DFT results

Within DFT-PBEsol, the (10-10) surface plane of NbTa2P3 (No. 189) (14.8 Å film) is found to have a density of states within about 0.2 eV of the Fermi level of 0.371 states/eV per atom. Within vdW-DF, N_C (site 1 of 2) in MoHfC (No. 157) (1 in 9) (remark: doubtful: it includes the strain energy of another functional's geometry) is found to have a substitution energy of -1.4 eV. Sc_Hf in hafnia (No. 137) (12.5% Sc) was studied in HSE03, where its computed widest gap near the Fermi level equals 5.702 eV, its computed gap between filled and empty levels equals 0.000 eV, its net spin moment of the cell equals 0.999 μB and its largest spin moment on one atom equals 0.078 μB. In the lab, HfO2 (phase not stated) shows a band gap of 6.0 eV (gate oxide). Within r²SCAN+D3(BJ), As_Se (site 4 of 4) in Mo2WNbSe8 (No. 187) (1 in 24) is found to have a density of states within about 0.4 eV of the Fermi level of 0.324 states/eV per atom. FeC2N2Te2 (C2/m) was studied in rev-vdW-DF2, where its computed smallest direct gap equals 0.772 eV. Within MS2, NaCl-type scandium monoselenide (remark: doubtful: it includes the strain energy of another functional's geometry) is found to have an energy of formation of -1.7 eV per atom. Within rSCAN, V_Si^0 (site 1 of 2) in ordered Sn0.25Si0.75O2 (No. 65) (24-atom cell, from the pure elements) (remark: doubtful: it includes the strain energy of another functional's geometry) is found to have a defect formation energy of 14.1 eV. The (10-10) surface plane of actinium nitride (No. 186) (14.7 Å film) was studied in DFT-r2SCAN, where its ionization potential equals 1.8 eV.